First-principles data

| Formula | Symmetry | System | Functional | Remark | Result |
|---|---|---|---|---|---|
| hydroxylated m-ZrO2(-111) with 4.5 × 10¹⁴ bridging OH/cm² | - | reaction Mo(MeCp)(CO)2(NO) → Mo(MeCp)(CO)(NO)* + CO (Mo(MeCp)(CO)2(NO) = dicarbonyl(methylcyclopentadienyl)(nitrosyl)molybdenum), 1.33 nm² slab cell, gas phase at 10 Pa | transition-state theory on ωB97M-V//r²SCAN+rVV10 | r2SCAN+rVV10 missed its lab check on sticking probabilities; a lower path may exist | base-10 logarithm of the per-site net rate in s⁻¹ at 150 °C, assuming no competing reactions 1.3; base-10 logarithm of the per-site net rate in s⁻¹ at 250 °C, assuming no competing reactions 0.7; base-10 logarithm of the per-site net rate in s⁻¹ at 350 °C, assuming no competing reactions 0.3; base-10 logarithm of the per-site net rate in s⁻¹ at 450 °C, assuming no competing reactions 0.0 |
| hexagonal tantalum mononitride | P-6m2 | vacancy-assisted Ti migration, replacing tantalum, with a tantalum-site vacancy as its partner | r2SCAN | - | Bader charge on Ti at the saddle point 1.53 e; μ(Ti) at the transition state 0.49 μB; saddle-point relaxation volume -3.1 Å3; d_min(Ti-N) at the TS 2.21 angstrom; d_min(Ti-Ta) at the TS 2.83 angstrom |
| gas-phase dissociative ionization e⁻ + SnMe3(OAc) → SnMe2(OAc) + CH3⁺ + 2 e⁻ | - | - | B2GP-PLYP-D3(BJ)//ωB97X-D3(BJ) | not checked against measurements | thermodynamic threshold energy at 0 K 12.70 eV |
| the gas-phase dissociative ionization e⁻ + HNsBu2 → NsBu2 + H⁺ + 2 e⁻ | - | parent molecule: di-sec-butylamine | B2GP-PLYP-D3(BJ)//ωB97X-D3(BJ) | this method's mean absolute error is over its lab check's limit | thermodynamic threshold energy at 0 K 17.41 eV |
| otherwise H-covered Si(001)-2×1, with its top layer of Ge | - | band of the symmetric stretch of H bonded to B and Ge (mixed with the antisymmetric stretch of H bonded to B and Ge; one mode per cell) at the reacting site after the step B2H6(g) → BH3* + BH3(g) (at the two atoms of one dimer (bare Ge and bare Ge)), A_cell = 2.4 nm² | r²SCAN+rVV10 | the product may have lower forms | wave number (harmonic) 1578 cm⁻¹; harmonic frequency with H replaced by D 1132 cm⁻¹ |
| atom of manganese in place of silicon at the coincidence boundary between the Si-terminated (111) face of CoSi2 and (0001)-oriented β-Si3N4 | - | area per solute 0.49 nm², supercell with 4:1 surface cells, rotation angle 0°, in-plane strains in Si3N4 of -1.2% and -1.2% | RPBE | not checked against measurements; an idealized interface, with no sites tried inside the Si3N4 | minimum segregation energy over all sites, relative to a substitutional site in bulk CoSi2 (negative if bound) -0.19 eV |
| NH2N* → NH2* + N* on Ru(10-11) | - | - | optB88-vdW//rev-vdW-DF2 | not checked against measurements | Δ_rE for separately adsorbed species -1.77 eV |
| GaN (wurtzite), Sc content 41.7% of cation sites | - | (0001) film, equibiaxial strain +2%, one SQS realization (Ga28Sc20N48), lowest unconstrained path found for polarization switching in 48 f.u. | r²SCAN+rVV10 | - | volume per cation at the transition state 25.08 Å3; axial ratio c/a at the transition state 1.474; calculated band gap (at the transition state) 2.42 eV |